| compound | system | method | remark | result |
|---|---|---|---|---|
| In-Ga-Zn oxide (amorphous, 2:1:3 metal atomic ratio) | O atom (bonded to 2 In, 1 Ga and 1 Zn; to 1 In, 1 Ga and 1 Zn without the defect; 3.76 Å from the defect) at interstitial H (charge -1; as a hydroxyl; nearest metals Ga at 2.3 Å, Zn at 2.6 Å, Ga at 2.6 Å, In at 2.8 Å and In at 2.8 Å) | LAK on r²SCAN geometries | such values missed their lab check; a learned potential made the glass; metals trap two of the electrons, and in HSE06 such forms are almost never as stable as charge +1; includes a lasting rearrangement of the glass | ¹⁷O C_Q 1.18 MHz |
| In-Ga-Zn oxide (amorphous, 3:1:1 metal atomic ratio) | O atom (bonded to 2 Ga and 1 Zn; 2.70 Å from the defect) at interstitial H (charge -1; as a hydroxyl; nearest metals Ga at 2.4 Å, Ga at 2.4 Å, In at 3.0 Å, In at 3.0 Å and Zn at 3.3 Å) | HSE06 on r²SCAN geometries | such values missed their lab check; a learned potential made the glass; metals trap two of the electrons, and in HSE06 such forms are almost never as stable as charge +1; includes a lasting rearrangement of the glass | ¹⁷O C_Q 5.96 MHz |
| amorphous In-Zn oxide (In:Zn = 5:1) | O atom (bonded to 2 In and 1 Zn; to 3 In and 1 Zn without the defect; 3.67 Å from the defect) at interstitial H (charge +1; as a hydroxyl; nearest metals In at 2.6 Å, In at 2.6 Å, In at 2.6 Å, In at 2.8 Å and Zn at 2.8 Å) | LAK on r²SCAN geometries | such values missed their lab check; a learned potential made the glass; includes a lasting rearrangement of the glass | ¹⁷O C_Q 5.08 MHz |
| amorphous Ga-Zn oxide (Ga:Zn = 1:1) | O atom (bonded to 4 Zn; 3.75 Å from the defect) at an O vacancy (charge +2; the missing O was bonded to 1 Ga and 3 Zn; nearest metals Ga at 2.1 Å, Zn at 2.2 Å, Zn at 2.3 Å, Zn at 2.4 Å and Zn at 3.7 Å) | HSE06 on r²SCAN geometries | such values missed their lab check; a learned potential made the glass; the sign means little, as η is near 1 | ¹⁷O C_Q 2.33 MHz |
| a-InGaZnO$_{4}$ (low density, 5.53 g/cc) | O atom (bonded to 1 In, 1 Ga and 2 Zn; 3.89 Å from the defect) at interstitial H (charge +1; as a hydroxyl; nearest metals Ga at 2.3 Å, Zn at 2.3 Å, Zn at 2.7 Å, Ga at 2.8 Å and In at 3.0 Å) | r²SCAN | such values missed their lab check; a learned potential made the glass | ¹⁷O C_Q 2.76 MHz; electric field gradient asymmetry parameter 0.39 |
| In-Ga-Zn oxide (amorphous, 2:3:1 metal atomic ratio) | O atom (bonded to 2 In and 2 Ga; 2.77 Å from the defect) at an O vacancy (charge +2; the missing O was bonded to 1 In and 2 Ga; nearest metals Ga at 2.4 Å, In at 2.5 Å, Ga at 3.4 Å, In at 3.4 Å and Ga at 3.4 Å) | LAK on r²SCAN geometries | such values missed their lab check; a learned potential made the glass; includes a lasting rearrangement of the glass; the sign means little, as η is near 1 | ¹⁷O C_Q 2.49 MHz |
| amorphous ternary oxide containing indium and gallium in a mole ratio of 3 to 1 | O atom (bonded to 3 In and 1 Ga at 1.95 to 2.24 Å), defect-free, quenched sample 7 | HSE06 on r²SCAN geometries | such values missed their lab check; a learned potential made the glass | ¹⁷O C_Q 2.26 MHz |
| amorphous In-Ga-Zn oxide (In:Ga:Zn = 1:3:6) | O atom (bonded to 1 Ga and 3 Zn at 1.87 to 2.06 Å), defect-free, quenched sample 7 | r²SCAN | such values missed their lab check; a learned potential made the glass | ¹⁷O C_Q -2.33 MHz; electric field gradient asymmetry parameter 0.70 |
| amorphous In-Ga-Zn oxide (In:Ga:Zn = 5:1:3) | O atom (bonded to 3 In; 2.79 Å from the defect) at two interstitial H from a split H2 (charge 0; as one H on metal and a hydroxyl; the metals nearest to either H are Zn at 1.7 Å, Zn at 2.0 Å, In at 2.5 Å, In at 2.6 Å and In at 2.6 Å) | LAK on r²SCAN geometries | such values missed their lab check; a learned potential made the glass | ¹⁷O C_Q 4.72 MHz |
| amorphous ternary oxide containing indium and gallium in a mole ratio of 2 to 1 | O atom (bonded to 3 In and 1 Ga; 2.43 Å from the defect) at an O vacancy holding one H (charge -1; as H on metal; the missing O was bonded to 2 In and 1 Ga; nearest metals Ga at 1.5 Å, In at 2.0 Å, In at 2.6 Å, In at 3.2 Å and Ga at 3.2 Å) | HSE06 on r²SCAN geometries | such values missed their lab check; a learned potential made the glass; it may ionize in a larger cell; metals trap two of the electrons, and in HSE06 such forms are almost never as stable as charge +1 | ¹⁷O C_Q 2.38 MHz |
| amorphous ternary oxide containing indium and zinc in a mole ratio of 1 to 3 | O atom (bonded to 2 In and 2 Zn; 3.13 Å from the defect) (the lower in coupling of 2 such) at an O vacancy holding one H (charge +1; as H on metal; the missing O was bonded to 1 In and 3 Zn; nearest metals Zn at 1.8 Å, Zn at 2.0 Å, In at 2.4 Å, Zn at 2.5 Å and Zn at 3.0 Å) | HSE06 on r²SCAN geometries | such values missed their lab check; a learned potential made the glass | ¹⁷O C_Q -3.94 MHz |
| amorphous Ga-Zn oxide (Ga:Zn = 2:1) | O atom (bonded to 2 Ga and 1 Zn; 3.12 Å from the defect) at an O vacancy (charge 0; the missing O was bonded to 2 Ga and 1 Zn; nearest metals Ga at 1.4 Å, Ga at 1.7 Å, Zn at 2.1 Å, Ga at 3.5 Å and Ga at 3.8 Å) | LAK on r²SCAN geometries | such values missed their lab check; a learned potential made the glass | ¹⁷O C_Q 5.17 MHz |